Formula & Space group & System & Method & Remark & Result \\
\hline
amorphous SiO2 with 4.1 OH per nm² & - & Cl atom (in a molecule with no bond to the surface; bonded to 3 F) of intact adsorbed ClF3, coverage 0.69 per nm² & PBEsol ΔSCF on r2SCAN+rVV10 geometries & its lab check passed, but had no case like this; one small patch, and a learned potential made the glass; the surface is metastable, as it has a lower form; less sure, as electrons probably drifted into a level that the hole pulls down; a charge-transfer final state, so the main line may lie higher & Cl 2p3/2 BE (vs. E_vac of the adsorbate-free surface, one-point calibration to experiment) 210.88 eV \\
cyclo[C(C(CH₃)₂)CH(O)CHC(CH₂)CHCH]* on Ru(0001) & - & - & RPBE//rev-vdW-DF2 & the same calculation in rev-vdW-DF2 missed its lab check & E_f [CH₄(g)/H₂O(g)/H₂(g) reference] 11.81 eV \\
bare Si(100) in the p(2×2) buckled-dimer reconstruction & - & O atom (bonded to C and Al, and to Si of the surface) of intact adsorbed AlMe2(OiPr), θ = 0.85 nm⁻² & r2SCAN ΔSCF on r2SCAN+rVV10 geometries & its lab check passed, but had no case like this; at best metastable, as a reacted form is lower & O 1s BE (vs. E_vac of the adsorbate-free surface, one-point calibration to experiment) 537.60 eV \\
gas-phase reaction AlBr3(SMe2) → AlBr3 + Me2S & - & - & a collision-limit estimate on PBE0-D3(BJ) & not checked against measurements & upper bound on log10(k∞/s⁻¹) at 200 °C 4.1; upper bound on log10(k∞/s⁻¹) at 300 °C 6.6; upper bound on log10(k∞/s⁻¹) at 400 °C 8.3 \\
amorphous InGaZnO4 of low density (4.75 g/cm³) & - & O atom (bonded to 2 In, 1 Ga and 1 Zn at 1.81 to 2.41 Å), defect-free, quenched sample 8 & r2SCAN with semicore states & such values missed their lab check; a learned potential made the glass & ¹⁷O NMR quadrupolar coupling parameter C_Q -3.39 MHz \\
gas-phase dissociative ionization e⁻ + SnMe2F → SnMeF + CH3⁺ + 2 e⁻ & - & - & r2SCAN-D4//ωB97X-D3(BJ) & not checked against measurements & 0 K thermochemical limit for the reaction 11.42 eV \\
an isolated pair of neutral Ni and Tl atoms & - & lowest electronic state found, spin-unrestricted & scalar-relativistic r2SCAN & - & spin-squared expectation value ⟨S²⟩ at 0.8 Å 0.76; spin-squared expectation value ⟨S²⟩ at 0.9 Å 3.76; spin-squared expectation value ⟨S²⟩ at 1 Å 3.76; spin-squared expectation value ⟨S²⟩ at 1.1 Å 3.77; spin-squared expectation value ⟨S²⟩ at 1.2 Å 0.76; spin-squared expectation value ⟨S²⟩ at 1.3 Å 0.79 \\
freestanding ZrO₂ thin film with (111) surfaces and 5 cation layers derived from the cubic P4̄3m structure & - & surface loading of 4 H₂O for every 45 Å² of each face & r2SCAN+rVV10 & not checked against measurements; the film left that phase as it relaxed, and what it became depends on the search; some molecules are loosely bound and turn easily; sensitive to the arrangement of H & absolute value of the vacuum-level discontinuity across the film 0.54 eV \\
amorphous SiOC (9 at.% C, no H, modeled as Si₄₂C₁₀O₆₄) & - & reaction Si-C + NH3 → Si-NH2 + H-C of one molecule with one Si-C bond, at one 1.96 Å bond picked for a low product, with the attacked Si bonded to 3 O and 1 C, and the leaving C to 4 Si at angles of 105°, 106° and 127° to the bond & r2SCAN on r2SCAN+rVV10 geometries & the same calculation in r2SCAN+rVV10 missed its lab check on reaction energies; the glass is a bond-switching model & ΔE_rxn (vs. free molecule + empty glass, negative = favourable) -1.82 eV \\
HfO₂ in the polar orthorhombic Pca2_1 phase & - & coherent with the (111) plane of the polar phase at -1% biaxial strain, in its own most stable orientation & HSE06 on r2SCAN+rVV10 geometries & not checked against measurements & shift of the highest occupied level from its position in the polar Pca2_1 film, using anion alignment 0.00 eV; CBM relative to the polar Pca21 film's CBM, anion-aligned 0.00 eV \\
atomic H on CH₃-precovered Ir(111) (7.8 CH₃/nm²) & - & surface cell area 1.03 nm² & r2SCAN+rVV10//rev-vdW-DF2 & the same calculation in rev-vdW-DF2 missed its lab check on clean surfaces & formation energy referenced to gas-phase H₂ -0.40 eV; shift in adsorption energy vs. the clean surface (positive if weaker) 0.22 eV \\
amorphous InGaZnO_x (In/Ga/Zn molar ratio 1/1/2) & - & Zn atom (bonded to 4 O at 1.90 to 2.03 Å) (the lower in coupling of 2 such), quenched, defect-free, sample ID 1 & LAK on r2SCAN geometries & such values missed their lab check; a learned potential made the glass; the sign means little, as η is near 1 & C_Q (e²qQ/h) of ⁶⁷Zn 14.2 MHz \\
bare W(110) & - & reaction AlCl3 → AlCl2* + Cl* at a full inhibitor layer of butanethiol (bound by BuSH → C4H9* + S* + ½ H2; 2.7 per nm²), less one molecule per cell,, 1.48 nm² cell & optB88-vdW//r2SCAN+rVV10 & not checked against measurements; other bonds change too & reaction energy to the adsorbed products, relative to the separated reactants -2.58 eV \\
the gas-phase reaction TaCl2(NMe2)3 → TaCl(NMe2)3 + Cl & - & - & a collision-limit estimate on CCSD(T)//PBE0-D3(BJ) & not checked against measurements & upper bound on log10(k∞/s⁻¹) at 200 °C -27.7; upper bound on log10(k∞/s⁻¹) at 300 °C -19.9; upper bound on log10(k∞/s⁻¹) at 400 °C -14.4 \\
MoHOCl2 adsorbed on Mo(110) & - & - & rev-vdW-DF2 & a pose with a barely broken bond is lower; some starts fell apart, so it may be short-lived & net charge of the adsorbed species by Bader analysis -2.00 e; work function change upon adsorption at one adsorbate per 1.12 nm² -0.23 eV; highest adsorbate normal-mode frequency (harmonic approximation) 1115 cm-1 \\
α-Al₂O₃ & - & defect pair of interstitial oxygen and carbon replacing aluminum, net charge +1 e & r2SCAN & such values missed their lab check, which had only other elements & Al 2p XPS binding energy shift from the pristine host (initial-state approximation, one atom 2.7 Å away from the defect center) 0.62 eV; Al 2p XPS binding energy shift from the pristine host (initial-state approximation, one atom 2.9 Å away from the defect center) 0.49 eV; Al 2p binding energy shift from the defect-free crystal in the initial-state approximation, for one atom 3.0 Å from the defect centre (lower value of 2 site types at this distance) -0.18 eV; Al 2p BE shift vs. defect-free bulk in the initial-state approximation (single atom 3.0 Å from the defect centre, higher-valued of 2 environments at this distance) 0.64 eV; Al 2p XPS binding energy shift from the pristine host (initial-state approximation, one atom 3.3 Å away from the defect center) 0.44 eV; Al 2p XPS binding energy shift from the pristine host (initial-state approximation, one atom 4.0 Å away from the defect center) 0.81 eV \\
electron-impact cracking of AuCl(NH₃) gas to Au(NH₃)⁺ + Cl + 2e⁻ & - & - & B2GP-PLYP-D3(BJ)//ωB97X-D3(BJ) & not checked against measurements & 0 K thermochemical limit for the reaction 11.14 eV \\
gas-phase dissociative ionization e⁻ + TaF5(NHMe2) → TaF5⁺ + HNMe2 + 2 e⁻ & - & - & ωB97M-V//ωB97X-D3(BJ) & not checked against measurements & 0 K thermochemical limit for the reaction 14.90 eV \\
tetragonal (P42/nmc) ZrO2 with Y on 12.5% of the cation sites and F on 6.25% of the anion sites & - & stress-free, one quasi-random Zr28Y4O60F4 cell & r2SCAN+rVV10 & - & cell volume per cation 34.38 Å^3 \\
Ta in the Σ = 5 (210) symmetric tilt boundary of fcc Rh, tilt axis [001] & - & 1.24 at/nm² of solute & r2SCAN & this method missed its lab check & strongest-binding-site segregation energy, relative to the most stable site in bulk Rh (negative if bound) -0.10 eV \\
gas-phase reaction Hf(NMe2)2 → Hf(NMe2) + NMe2 & - & - & ωB97M-V//PBE0-D3(BJ) & not checked against measurements & BDE_298 382.4 kJ/mol; Gibbs free energy change of the reaction at 298 K and 1 bar 327 kJ/mol; Gibbs free energy change of the reaction at 500 K and 1 bar 288 kJ/mol; Gibbs free energy change of the reaction at 700 K and 1 bar 250 kJ/mol \\
GaN(0001), with three Cl for every four top Ga atoms & - & reaction Ga* + Cl* + Hhfac(g) → Ga(hfac)* + HCl(g) at a top Ga atom (originally bonded to 3 N and 2 Cl), 1.05 nm² cell & RPBE//r2SCAN+rVV10 & not checked against measurements; the polar slab has an unscreened field & reaction energy of the ligand uptake step 1.93 eV \\
gaseous HfCl4(C2H4) & - & name: tetrachloro(ethylene)hafnium & binary-encounter-Bethe (BEB) theory on Hartree-Fock orbitals with an ωB97M-V threshold & not checked against measurements; Hartree-Fock's electronic state may differ from DFT's & maximum total electron ionization cross section σ_max 20.1 Å²; energy of the electron-impact ionisation cross-section maximum 73 eV \\
β-Si₃N₄(0001) surface with 6.0 NH₂ and 6.0 NH groups per nm² & - & surface N atom (bonded to H and Si, and to 2 B of the adsorbate; donating an H bond to N; level with the adsorbate-free surface's top heavy atom) beside the adsorbed product of the step N-H* + B2H6 → N-B2H5* + H2, θ = 0.67 nm⁻² & r2SCAN+rVV10 & the product may have lower forms & bond length d(N-H) 1.03 Å; bond length d(N-Si) 1.78 Å; closest N–B contact distance to the adsorbate 1.54 Å; longest N–B(ads) bond length 1.55 Å; H···acceptor distance of the hydrogen bond donated to N 1.84 Å \\
reaction TiFCl₂(g) + e⁻ → TiFCl⁺(g) + Cl⁻(g) + e⁻ & - & - & ωB97M-V//ωB97X-D3(BJ) & not checked against measurements & 0 K thermochemical limit for the reaction 9.00 eV \\
gas-phase reaction AlH(CH3)2 → Al(CH3) + CH4 & - & - & transition-state theory on ωB97M(2)//PBE0-D3(BJ) with Lindemann falloff & the same calculation in ωB97M-V missed its lab check on main-group rates & log10 of the rate constant in s⁻¹ at 300 °C in 100 Pa of N₂ -16.1 \\
neutral C atom interacting with a neutral Hg atom in vacuum & - & lowest-lying state found, central collision (b = 0), energy in the centre-of-mass frame & scalar-relativistic CCSD(T) & not checked against measurements & closest-approach distance at 1 eV 1.709 Å; closest-approach distance at 3 eV 1.569 Å; closest-approach distance at 10 eV 1.357 Å; closest-approach distance at 30 eV 1.130 Å; closest-approach distance at 100 eV 0.877 Å; closest-approach distance at 300 eV 0.667 Å \\
HfCl₄(ads) on bare α-phase MoO₃(010) & - & 0.77 intact molecules per nm² & r2SCAN+rVV10 & - & shortest interfacial Hf-O bond, adsorbate Hf to substrate O 2.36 Å; maximum adsorption-induced Hf–Cl bond length change 0.036 Å \\
thermal ALD of CuAl2 on Al-terminated θ-CuAl2(001) from [CuI]3, then Al(C2H5)3 & - & doses: 10 Pa for 2 s then 100 Pa for 10 s, with 5 s purges & a mean-field microkinetic model on rev-vdW-DF2 (worse than guessing on published processes) & this model missed its lab check; growth from the precursor alone may be false; saturation is unsure, as dense layers rebuild the surface; self-limited growth, off the film's composition, with solid C favoured; growth may be false, as a reactant would probably just condense & net GPC (Al, 100 °C) 0.00 atoms/nm²; net GPC (Cu, 100 °C) 1.3 atoms/nm² \\
an isolated pair of neutral H and Zn atoms & - & lowest electronic state found, head-on collision, by centre-of-mass energy & scalar-relativistic Hartree-Fock & not checked against measurements & closest-approach distance at 1 eV 1.188 Å; closest-approach distance at 3 eV 1.062 Å; closest-approach distance at 10 eV 0.858 Å; closest-approach distance at 30 eV 0.638 Å; closest-approach distance at 100 eV 0.4272 Å; closest-approach distance at 300 eV 0.2838 Å \\
Cu & Fm3̄m & vacancy-mediated migration of sodium, substitutional on the Cu site, paired with V_Cu & r2SCAN & not checked against measurements & migration barrier in all three dimensions 0.80 eV; E_saddle,max (solute hops) − E_min (solute–vacancy pair) 0.09 eV; solute–vacancy binding enthalpy at 0 K (positive when the pair is bound) 0.35 eV \\
AlN & P6₃mc & periodically ordered alloy containing 1 C_Al per 8 Al lattice sites, wurtzite phase, neutral Al₇CN₈ cell with P3m1 symmetry, sheared on the (101̄0) plane in the [1̄21̄0] direction, all other stresses relaxed to zero & RPBE & - & shear force per unit deformed area at 19.2% shear strain 16.4 GPa; shear force per unit deformed area at 21% shear strain 16.5 GPa; shear force per unit deformed area at 22.8% shear strain 16.0 GPa; shear force per unit deformed area at 24.5% shear strain 14.3 GPa \\